Relaxed structures from a DFT study of a free-standing (010) film of 6 cation layers cut from polar orthorhombic (Pca21) ZrO2; polar axis c, with 2 H2O taken up on each face per 27 Å² cell

They can include metastable forms, forms that only their symmetry keeps from distorting, and reference structures, such as a clean host or a free molecule. Many lattices were held, and may come from another functional. Learned potentials proposed many of the starting structures, and made any amorphous part.

A film (8 H, 28 O and 12 Zr atoms), relaxed in r2SCAN+rVV10:
48
Lattice="5.0847 0 0 0 5.2732 0 0 0 30.9" pbc="T T F"
H 2.491 3.711 6.977
H 5.034 4.195 6.977
H 3.593 0.225 7.808
H 1.051 2.408 7.808
O 2.204 3.527 7.875
O 4.746 4.38 7.875
O 2.887 0.894 8.01
O 0.345 1.74 8.01
Zr 1.255 0.059 9.104
Zr 3.797 2.574 9.104
O 0.05 3.743 10.246
O 2.593 4.163 10.246
O 5.063 1.132 10.448
O 2.52 1.502 10.448
Zr 1.299 2.756 11.576
Zr 3.841 5.15 11.576
O 3.046 3.371 12.603
O 0.504 4.535 12.603
O 3.005 0.751 13.208
O 0.462 1.883 13.208
Zr 1.25 0.147 14.26
Zr 3.793 2.488 14.26
O 5.078 3.831 15.281
O 2.536 4.076 15.28
O 5.078 1.195 15.619
O 2.536 1.439 15.62
Zr 1.251 2.783 16.64
Zr 3.793 5.124 16.64
O 3.005 3.388 17.692
O 0.462 4.519 17.692
O 3.047 0.735 18.297
O 0.504 1.899 18.297
Zr 1.3 0.119 19.324
Zr 3.842 2.514 19.324
O 5.064 3.768 20.452
O 2.522 4.138 20.452
O 0.051 1.107 20.654
O 2.594 1.526 20.654
Zr 1.256 2.695 21.796
Zr 3.798 5.211 21.796
O 2.888 3.53 22.89
O 0.346 4.376 22.89
O 2.205 0.89 23.025
O 4.747 1.743 23.025
H 3.594 2.862 23.092
H 1.052 5.045 23.092
H 2.492 1.075 23.923
H 5.035 1.558 23.923

A film (8 H, 28 O and 12 Zr atoms), relaxed in r2SCAN+rVV10:
48
Lattice="5.0847 0 0 0 5.2732 0 0 0 30.8" pbc="T T F"
H 2.473 3.712 7.02
H 5.016 4.195 7.02
H 3.576 0.225 7.852
H 1.034 2.409 7.852
O 2.186 3.528 7.918
O 4.728 4.38 7.918
O 2.87 0.894 8.055
O 0.328 1.74 8.055
Zr 1.237 0.06 9.149
Zr 3.779 2.574 9.149
O 0.034 3.746 10.288
O 2.576 4.161 10.288
O 5.044 1.136 10.494
O 2.502 1.498 10.495
Zr 1.285 2.759 11.619
Zr 3.827 5.147 11.619
O 3.048 3.361 12.636
O 0.505 4.546 12.637
O 3.003 0.742 13.263
O 0.46 1.892 13.263
Zr 1.231 0.152 14.307
Zr 3.774 2.483 14.307
O 5.06 3.845 15.307
O 2.518 4.062 15.306
O 5.06 1.215 15.675
O 2.517 1.419 15.675
Zr 1.241 2.795 16.674
Zr 3.784 5.113 16.674
O 3.089 3.329 17.663
O 0.546 4.577 17.664
O 3.08 0.692 18.386
O 0.538 1.941 18.386
Zr 1.227 0.154 19.38
Zr 3.769 2.479 19.38
O 5.035 3.896 20.356
O 2.493 4.009 20.356
O 5.049 1.259 20.755
O 2.506 1.374 20.755
Zr 1.223 2.769 21.72
Zr 3.765 5.136 21.72
O 3.174 3.282 22.606
O 0.631 4.623 22.606
O 3.512 0.662 23.536
O 0.969 1.969 23.536
H 3.299 3.125 23.547
H 0.758 4.784 23.546
H 2.641 1.029 23.78
H 0.098 1.604 23.78

A film (8 H, 28 O and 12 Zr atoms), relaxed in r2SCAN+rVV10:
48
Lattice="5.0847 0 0 0 5.2732 0 0 0 30.6" pbc="T T F"
H 2.638 3.672 7.019
H 0.096 4.247 7.018
H 3.296 0.493 7.253
H 0.754 2.152 7.253
O 3.509 3.305 7.262
O 0.966 4.614 7.262
O 3.17 0.652 8.193
O 0.627 1.993 8.193
Zr 1.218 0.139 9.079
Zr 3.761 2.506 9.079
O 5.044 3.903 10.041
O 2.501 4.015 10.041
O 5.031 1.268 10.443
O 2.488 1.376 10.443
Zr 1.223 2.797 11.417
Zr 3.766 5.119 11.416
O 3.087 3.328 12.403
O 0.544 4.587 12.403
O 3.091 0.692 13.139
O 0.548 1.949 13.138
Zr 1.231 0.165 14.123
Zr 3.774 2.476 14.122
O 5.051 3.867 15.102
O 2.508 4.047 15.102
O 5.051 1.23 15.497
O 2.508 1.41 15.497
Zr 1.232 2.801 16.477
Zr 3.774 5.113 16.477
O 3.092 3.329 17.461
O 0.549 4.586 17.461
O 3.088 0.691 18.197
O 0.545 1.951 18.197
Zr 1.224 0.159 19.183
Zr 3.767 2.482 19.183
O 5.032 3.904 20.156
O 2.489 4.012 20.156
O 5.045 1.266 20.558
O 2.502 1.377 20.559
Zr 1.22 2.775 21.521
Zr 3.762 5.142 21.521
O 3.171 3.287 22.407
O 0.629 4.629 22.406
O 3.511 0.667 23.338
O 0.968 1.976 23.338
H 3.296 3.131 23.347
H 0.756 4.79 23.346
H 2.641 1.035 23.582
H 0.098 1.609 23.582
